{"formula": "a-InGaZnO4 at a low density of 5.24 g/cm³", "case": "In atom (bonded to 5 O; 3.71 Å from the defect) at an O vacancy holding one H (charge +1; as H on metal; the missing O was bonded to 1 Ga and 2 Zn; nearest metals Ga at 1.9 Å, Zn at 2.1 Å, Zn at 2.2 Å, Zn at 3.0 Å and Ga at 3.0 Å)", "xc": "HSE06 on r2SCAN geometries", "remark": "such values missed their lab check, which had only other elements; a learned potential made the glass; includes a lasting rearrangement of the glass", "¹¹⁵In quadrupole coupling C_Q (eQV_zz/h) [MHz]": 149}